Computed values

optB88-vdW//rev-vdW-DF2 run on reaction Si₂H₆* + Cl* → SiH₃SiH₂* + HCl* on Si-terminated TaSi₂(101̄2) precovered with 9.2 Cl per nm², slab area 1.53 × 10⁻¹⁴ cm² per cell (remark: the same calculation in rev-vdW-DF2 missed its lab check on clean surfaces' barriers; the surface itself rearranges; the layer rearranges into a lower form than its reference; it may split as it lands; the layer rearranges into a higher form than its reference, and a lower one may exist; an adsorbed state may be short-lived; the layer has a lower arrangement that the search missed; the barrier may be too high, as the path starts above the reactants' lowest state; may include a further rebuilding of the surface; the layer is metastable) finished: activation barrier from the separately adsorbed reactants = 2.98 eV
DD-PBE0 on HSE06 geometries run on polar orthorhombic HfO₂ in Pca2₁, La substitutional on Hf neighboring a La substitutional on Hf, charge -1, spin 1/2, about C1 symmetry, nucleus: O with 3 Hf at 2.07 to 2.14 Å, 2.68 Å from the atom with the most spin (remark: this charge is never the stable one; the defect's images may have set the spin's place; the electron may be partly the host's own) finished: isotropic ¹⁷O hyperfine coupling a = -5.25 MHz, axial ¹⁷O hyperfine coupling b (A∥ = a + 2b) = -6.09 MHz, quadrupole coupling eQVzz/h of ¹⁷O = 1.21 MHz, net spin on the atom (in its Voronoi cell) = 0.034 electrons
r2SCAN on r2SCAN+rVV10 geometries run on α-cristobalite SiO2(101) with 4.9 single silanols per nm², O atom (in C6H13O3V; bonded to C and V; accepting an H bond from O) of the adsorbed product of the step O-VO(OiPr)2* + H → O-VO(OiPr)(OCMe2)* + H2 (earlier: VO(OiPr)3 binds at O-H and loses OiPr as iPrOH), coverage 0.61 per nm² (remark: the product may have lower forms) finished: Bader charge of O (ground state) = -1.17 e, Bader charge of O (with the core hole, counting its charge) = -0.71 e, adsorbate's gain of Bader electrons with the core hole (which overstates the charge transfer) = 0.18
r2SCAN with HSE06 band edges run on InAl7N8 in Cm, Nb on In's site, an ordered alloy, with chemical potentials relative to the elements of -2.58 eV for Nb and 0 eV for In (remark: not checked against measurements) finished: formation energy with Fermi level at valence band top (charge -1) = 7.88 eV
ωB97M-V/SMD//B3LYP-D4 with no outer waters and a literature proton hydration energy run on dissociation step [Pt(CH₃N₅)(OH)(H₂O)₂]⁺ = [Pt(CH₂N₅)(OH)(H₂O)₂] + H⁺ (aqueous), ligand, in any protonation state: 5-aminotetrazolate (remark: this method missed its lab check; the method's mean absolute error on like measurements is 4.1 log units) finished: pKa at 25 °C = 1.8, standard Gibbs energy of reaction at 25 °C = 10.3 kJ/mol
optB88-vdW//rev-vdW-DF2 run on transfer of one iodine atom from SiH₂I₂* to the surface, leaving SiH₂I*, on CoSi(100) (Co/Si-terminated, 3.4 preadsorbed CH₂CHCH₂/nm²), slab area 1.17 × 10⁻¹⁴ cm² per cell (remark: the same calculation in rev-vdW-DF2 missed its lab check on clean surfaces' barriers; the layer rearranges into a higher form than its reference, and a lower one may exist; the barrier may be too high, as the path starts above the reactants' lowest state) finished: reverse activation barrier from the separately adsorbed products = 1.53 eV
PBE0-D3(BJ)//ωB97X-D3(BJ) run on the gas-phase dissociative electron attachment e⁻ + Se(NH2)(NHtBu) → Se(NHtBu)⁻ + NH2 (remark: not checked against measurements) finished: thermochemical threshold energy at 0 K = 0.88 eV
RPBE run on intergranular diffusion of Mg along the Σ5 (001) twist grain boundary of fcc Al (remark: the same calculation in r2SCAN missed its lab check) finished: energy of the substitutional Mg above the most stable state of Mg there = 0.00 eV, energy of the pair of substitutional Mg and a vacancy on Al sites above the most stable state of Mg there = 0.38 eV, energy of the Mg interstitial or interstitialcy above the most stable state of Mg there = 0.86 eV
r²SCAN run on InSb (F-43m) at a substitutional Te doping level of 9.0×10²⁰ cm⁻³ (Sb-site dopant fraction x = 6.25%), non-SOC calculation, ordered array of charge-neutral dopants, undoped r2SCAN+rVV10 cell parameters (remark: not checked against measurements) finished: band velocity relative to the undoped band's (corrected for the array's band folding, at the Fermi surface) = 0.98, spectral weight kept by the unfolded band (at the Fermi surface) = 95 %, share of the band on Te (at the Fermi surface) = 3.9 %, share of the band on the replaced atom before doping (at the Fermi surface) = 2.9 %
HSE06 on r2SCAN+rVV10 geometries run on Zn₀.₆₇Mg₀.₃₃O in the flat-layer P6_3/mmc-type hexagonal structure (planarity imposed), cation sites 12.5% occupied by Al and 6.25% vacant for charge neutrality, σ = 0, single SQS configuration, Zn₂₃Mg₁₆Al₆O₄₈ (remark: this method missed its lab check) finished: calculated band gap (counting any defect levels) = 3.36 eV
r²SCAN run on monoclinic GaInO₄Zn in P2/m, Sn substitutional on Ga neighboring a Ga vacancy, cation-ordered cell, M = 2 μB at charge 0, M = 1 μB at charge -1 (remark: one charge is never the lowest (negative U); the spin is unsure; this method missed its lab check) finished: transition level above valence band (0/-1) = 0.35 eV, transition level below conduction band (0/-1) = 1.44 eV
r²SCAN run on amorphous In-Ga-Zn oxide (In:Ga:Zn = 2:3:1), O atom (bonded to 2 In and 1 Ga; 3.40 Å from the defect) at an O vacancy (charge +2; the missing O was bonded to 2 In, 1 Ga and 1 Zn; nearest metals In at 2.1 Å, Ga at 2.2 Å, In at 2.3 Å, Zn at 2.6 Å and In at 3.2 Å) (remark: such values missed their lab check; a learned potential made the glass) finished: quadrupole coupling C_Q of ¹⁷O = 5.40 MHz, field-gradient asymmetry η = 0.72
HSE06 on r2SCAN geometries run on amorphous Ga-Zn-O with Ga:Zn = 5:1, Ga atom (bonded to 5 O; 3.85 Å from the defect) at an O vacancy (charge +2; the missing O was bonded to 3 Ga; nearest metals Ga at 2.3 Å, Ga at 2.3 Å, Ga at 2.9 Å, Ga at 3.0 Å and Zn at 3.3 Å) (remark: such values missed their lab check; a learned potential made the glass; includes a lasting rearrangement of the glass; the sign means little, as η is near 1) finished: quadrupole coupling C_Q of ⁷¹Ga = 7.7 MHz
r2SCAN molecular dynamics run on bare Si₀.₅Ge₀.₅(100)-p(2×2) with asymmetric dimers, recoil ejection of Ge from the surface, 8.459 eV primary knock-on atom Ge, 0.05 Å deeper than the outermost atom, 3 Ge–Si bonds to the slab, directed along the normal toward vacuum, 1.22 nm² cell, 0 K, one simulation finished: force pulling the Ge back (at 10.69 fs) = 2.44 eV/Å, force pulling the Ge back (at 23.09 fs) = 3.39 eV/Å, force pulling the Ge back (at 37.33 fs) = 3.17 eV/Å, force pulling the Ge back (at 51.22 fs) = 2.12 eV/Å, force pulling the Ge back (at 70.45 fs) = 1.36 eV/Å, force pulling the Ge back (at 92.23 fs) = 1.06 eV/Å
optB86b-vdW on r2SCAN geometries run on orthorhombic CMo₂ in Pbcn, Nb substitutional on Mo, chemical potentials bounded by the elemental phases or spontaneous vacancy formation, competing compounds not considered (remark: not checked against measurements) finished: solution energy (Mo-rich, Nb from bulk Nb) = -0.69 eV, solution energy (C-rich, Nb from bulk Nb) = -0.97 eV
PW6B95-D3(BJ)//ωB97X-D3(BJ) run on gas-phase abstraction Sc(Me-amd)3 + CH3 → Sc(CH3NC(CH2)NCH3)(Me-amd)2 + CH4, Me-amd: N,N'-dimethylacetamidinate (remark: the same calculation in ωB97M-V missed its lab check on transition metals' reaction enthalpies) finished: reaction enthalpy at 298 K = -40.3 kJ/mol
rev-vdW-DF2 run on Ru(0001) with no preadsorbed species, band of the in-plane vibration of H bonded to three Ru (the lower in wavenumber of 2 such; one mode per cell) at the reacting site after the step BH3 → BH2* + H*, computational cell 1.0 nm² in area (remark: not checked against measurements; the product may have lower forms) finished: infrared intensity (per cell, field normal to the surface) = 0.0 km/mol
HSE06-D3(BJ)//r2SCAN+rVV10 run on (101̄4) surface of CoCl₂ with one extra CoCl₂ unit, ligand transfer Cl* + H(Me2amd) → Me2amd* + HCl (Me2amd = N,N'-dimethylacetamidinate), which hands Me2amd to the added Co atom (originally bonded to 4 Cl), periodic surface cell, 1.49 nm² in area (remark: r2SCAN+rVV10 missed its lab check on barriers) finished: activation barrier (from the adsorbed state) = 1.72 eV, transition-state energy (relative to the separated reactants) = -0.49 eV, reverse barrier (from the adsorbed products) = 0.40 eV, overall barrier (largest rise from any state to a later one, desorption included) = 1.91 eV
r2SCAN+rVV10 run on GeO₂(110) (rutile) with a fluorinated surface of 5.6 terminal and 5.6 bridging F per square nanometre, etch step *GeF + *O + HF(g) + HF(g) → *GeF-F + *O-H + HF(g) (HF splitting its H-F bond over GeF and O, with a second HF as the proton's relay), simulation box with 1.07 nm² in-plane area (remark: other bonds change too; sensitive to the slab's thickness) finished: Ge-F distance at the transition state (a bond that the reaction forms) = 1.90 Å, F-H distance at the transition state (a bond that the reaction forms) = 1.05 Å, O-H distance at the transition state (a bond that the reaction forms) = 1.19 Å, F-H distance at the transition state (a bond that the reaction breaks, shorter of two) = 1.22 Å, F-H distance at the transition state (a bond that the reaction breaks, longer of two) = 1.28 Å, lower bound on the transition state's imaginary frequency = 642 cm-1
rev-vdW-DF2//r2SCAN+rVV10 run on Cl-terminated Ge(100)-(2×1), one Cl per dimer atom, etch step (*Ge)2(*GeCl)GeCl + F(g) → (*Ge)2GeClF + *GeCl• (F• breaking the Ge-Ge dimer bond), periodic surface cell, 1.28 nm² in area (remark: r2SCAN+rVV10 missed its lab check on barriers; a barrierless path may exist; a lower path may exist; any barrier to the etchant's arrival is left out; its electronic state is in doubt; semilocal DFT tends to lower or remove radicals' barriers; the saddle covers only a later part of the step) finished: activation barrier (from the start of the path) = 0.28 eV, transition-state energy (relative to the separated reactants) = -3.08 eV
HSE06 run on zinc-blende AlP in F-43m, Ba on Al's site (remark: not checked against measurements) finished: emission width at 300 K (hole capture at charge -1) = 0.32 eV
r2SCAN+rVV10 + harmonic transition-state theory on rescaled r2SCAN geometries and vibrations run on tetragonal MoSi₂ in I4/mmm, O diffusing interstitially, highest-D direction, (001) in-plane, exposed to H₂O and H₂ each at 1 bar, Henrian behavior and no compound precipitation assumed (remark: not checked against measurements) finished: log10 of the permeability in atoms/(m s) (100 °C) = -37.1, log10 of the permeability in atoms/(m s) (400 °C) = -11.2, log10 of the permeability in atoms/(m s) (800 °C) = 0.9
ωB97X-D3(BJ) run on the gas-phase abstraction Zn(C2H5)2 + O → Zn(CH3CH)(C2H5) + OH finished: Hirshfeld charge on the Zn in the first product = 0.45 e, O-H distance (new bond in the second product) = 0.98 Å, O-H Mayer bond order (new bond in the second product) = 0.99, Hirshfeld charge on the O in the second product = -0.17 e
r2SCAN+rVV10 run on rutile TiO₂ codoped with 1 Sb_Ti and 1 N_O per 16 f.u., energetically lowest arrangement found, zero-stress geometry, Fmm2, a_rutile ≤ b_rutile (ideal rutile cell) (remark: not checked against measurements) finished: lattice constant a = 4.595 Å, lattice constant b = 4.595 Å, lattice constant c = 2.968 Å, volume per formula unit = 31.34 Å³, largest deviation of a cell angle from 90° = 0.2 degrees
r2SCAN on r2SCAN+rVV10 geometries run on WO₃ with an amorphous structure, reaction W-O + H2 → W-H + H-O of one molecule with one W-O bond, typical W–O site, d = 1.69 Å, attacked W coordinated by 5 O, leaving O coordinated by 1 W (remark: not checked against measurements; a learned potential made the glass; its cells are open ones, with large voids; the search is unsure in glasses with a metal) finished: energy of the molecule beside the bond before it reacts (relative to the free gas and the empty glass) = 0.02 eV
HSE06 run on N-decorated O vacancy near the Al₂O₃ interface on the As-terminated In₀.₅Ga₀.₅As(001) surface, 1.0 Å into amorphous Al₂O₃ from interface 1, the upper As-terminated In₀.₅Ga₀.₅As(001) face against Al₂O₃ (remark: one site in one model) finished: net spin moment (charge state 0) = 1 μB, length of the N atom's shortest bond, to Al (charge state 0) = 1.802 Å, intrinsic atomic orbital (IAO) charge of the N atom (charge state 0) = -1.10 e, largest Hirshfeld spin of one atom, on As (charge state 0) = 0.37 μB
rev-vdW-DF2 run on I-precovered Mo(110) (5.3 I per nm²) with adsorbed (CH₃)₂NNH₂, slab area 1.12 × 10⁻¹⁴ cm² per cell finished: shortest bond from adsorbate N to surface Mo = 2.35 Å, longest C-N bond length within the adsorbate = 1.46 Å, N-N bond length within the adsorbate = 1.45 Å
LAK ΔSCF on r2SCAN geometries run on a-InGaZnO (In:Ga:Zn = 2:1:2), In atom (with a share of the trapped electrons; neighbours O at 2.08, 2.13, 2.13 and 2.32 Å; H at 2.36 Å; nearest metal Ga at 2.78 Å; 2.23 Å from the defect) at an O vacancy with one H 2.2 Å away (charge -1; as H on metal; the missing O was bonded to 3 In and 1 Ga; the metals nearest to the vacant site are Ga at 1.6 Å, In at 2.2 Å, In at 2.5 Å, In at 2.5 Å and Ga at 3.4 Å) (remark: not checked against measurements; a learned potential made the glass; it may ionize in a larger cell; metals trap two of the electrons, and in HSE06 such forms are almost never as stable as charge +1; without the cell's charged background, about 0.2 eV higher per unit of positive charge) finished: core-level In 3d binding-energy shift (relative to its element's mean in the defect-free film) = -0.18 eV
G0W0@ωB97X-D3(BJ)//ωB97X-D3(BJ) run on gaseous SiH3(dmae), name: (2-dimethylaminoethoxy)silane finished: binding energy of occupied level 13 (counted from the highest, with levels of like energy grouped) = 16.9 eV, binding energy of occupied level 14 (counted from the highest, with levels of like energy grouped) = 17.8 eV, binding energy of occupied level 15 (counted from the highest, with levels of like energy grouped) = 19.7 eV
rev-vdW-DF2 run on bare Ni(111), ordered monolayer of the sulfonic acid C8H18O3S (R-SO3H → RSO3* + ½ H2, R = octyl), 3.21 molecules per nm², 1 per cell finished: number of gauche bonds in the tails = 0 per cell, mean number of bonds to the surface = 2 per molecule, mean bond length from the molecule's O to the surface's Ni = 1.96 Å
binary-encounter-Bethe (BEB) theory on Hartree-Fock orbitals with an ωB97M-V threshold run on gaseous InMe2(OMe), name: methoxodimethylindium (remark: this method missed its lab check) finished: peak total electron-impact ionization cross section = 14.9 Å²
HSE06-D3(BJ)//r2SCAN+rVV10 with a ωB97M-V cluster correction run on hydrogen-terminated silicon (110) with one Si-H bond per top-layer atom, etch step (*Si)(*SiH)2SiH + F(g) → (*Si)(*SiH)2Si• + HF(g) (F• taking H), simulation box with 1.25 nm² in-plane area (remark: r2SCAN+rVV10 missed its lab check on barriers; a lower path may exist; no saddle was found; semilocal DFT tends to lower or remove radicals' barriers) finished: overall barrier (largest rise from any state to a later one, desorption included) = 0.12 eV